Simulation summary

At the RPBE on rescaled r²SCAN geometries level, the Ta_Mo-H_i pair in molybdenum [Im-3m, No. 229] (separated by 3.62 Å, 1 host atom adjacent to both, 4 Mo around H, 108-site supercell) (remark: not checked against measurements) shows a binding energy (positive if they attract) of 0.017 eV.
At the RPBE on rescaled r²SCAN geometries level, the Cu_Ru-O_i pair in ruthenium monoaluminide [Pm-3m, No. 221] (CsCl structure type, 108-site supercell model, r = 3.72 Å, 1 common host neighbor, O next to 2 Al and 4 Ru) (remark: not checked against measurements; the interaction reaches far, so further shells and periodic images may matter) shows a binding energy (positive if they attract) of -0.143 eV.
According to r2SCAN, the Ni-O pair (Ni on Ru's site and interstitial O) in Ru [P63/mmc] (96-site supercell, 1.75 Å apart, sharing no host neighbours, O beside 3 Ru) (remark: not checked against measurements) has a binding energy (positive if they attract) of 0.745 eV.
According to HSE06-D3(BJ) on r²SCAN+rVV10 geometries, one Br atom on free-standing monolayer 1H-MoS2 with two S vacancies, one in each face and as close as they can be (remark: barely checked against measurements) has a binding energy (at its deepest site, against the free atom, positive if bound) of 3.70 eV, an energy relative to ½ Br2 (at its deepest site) of -2.55 eV and an energy relative to an adatom on the pristine sheet (at its deepest site) of -2.97 eV.
According to HSE06-D3(BJ) on r²SCAN+rVV10 geometries, a single C atom on free-standing single-layer 1H-MoS2 with a monovacancy in the upper S plane (remark: barely checked against measurements; a lower site may be missing) has a binding energy (at its deepest site, against the free atom, positive if bound) of 7.00 eV.
At the RPBE on r²SCAN+rVV10 geometries level, Ta on free-standing pristine 1L h-BN under +2% biaxial strain (tensile) (remark: the same calculation in r2SCAN+rVV10 missed its lab check) shows a binding energy (at its deepest site, against the free atom, positive if bound) of 0.15 eV and an energy relative to the free atom (at the transition state for passing through) of 3.26 eV.
According to r2SCAN, the Ti-N pair (Ti on Rh's site and interstitial N) in Rh [Fm-3m] (108-site supercell, 2.03 Å apart, sharing 4 host neighbours, N beside 5 Rh) (remark: not checked against measurements; the interaction reaches far, so further shells and periodic images may matter) has a binding energy (positive if they attract) of 0.376 eV.